Task: estimate the r2SCAN+D3(BJ)-ATM result for a (010) slab of monoclinic Rb₄Hg₂O (rubidium mercury oxide) (No. 12) (d_slab = 6.3 Å).
Answer: work function Φ 2.0 eV

Q: What does DFT-HSE06 give for a (010) slab of monoclinic intermetallic IrCo₅ (No. 8) (d_slab = 5.1 Å)?
A: The work function Φ is 4.5 eV.

Task: estimate the DFT-PBEsol result for a (001) slab of monoclinic ScCr₂Te₄ (scandium chromium telluride) (No. 12) (d_slab = 18.4 Å).
Answer: work function Φ 5.0 eV

Q: What does DFT-HSE06 give for a (100) slab of D023 MgAg₃ (No. 139) (d_slab = 8.1 Å)?
A: The work function Φ is 3.9 eV.

Q: What does r2SCAN+rVV10 give for a (110) slab of orthorhombic intermetallic MgRuIn₂ (No. 63) (d_slab = 9.7 Å)?
A: The work function Φ is 3.7 eV.

Task: estimate the r2SCAN+SOC result for a (001) slab of orthorhombic LiLaGe₂ (lithium lanthanum germanide) (No. 62) (d_slab = 21.5 Å).
Answer: work function Φ 3.4 eV

Q: What does DFT-PBEsol give for a (010) slab of triclinic Au₃Ge₂ (gold germanide) (No. 2) (d_slab = 10.5 Å)?
A: The work function Φ is 4.6 eV.

Task: estimate the DFT-HSE06 result for the (100) surface of CoCu8 (I4/mmm) (11.3 Å film).
Answer: work function Φ 4.3 eV

Q: What does HSE12s+SOC give for a (100) slab of tetragonal TaRuRhGe (tantalum ruthenium rhodium germanide) (No. 119) (d_slab = 8.0 Å)?
A: The work function Φ is 4.6 eV.

Task: estimate the r2SCAN+SOC result for a (110) slab of tetragonal Sn₄BiTe₅ (tin bismuth telluride) (No. 87) (d_slab = 21.1 Å).
Answer: work function Φ 4.0 eV

Q: What does DFT-r2SCAN give for a (010) slab of orthorhombic intermetallic NiBi₃ (No. 62) (d_slab = 10.2 Å)?
A: The work function Φ is 4.2 eV.

Task: estimate the DFT-PBEsol result for a (110) slab of tetragonal intermetallic Ta₂RuNiSn₂ (No. 122) (d_slab = 4.3 Å).
Answer: work function Φ 4.4 eV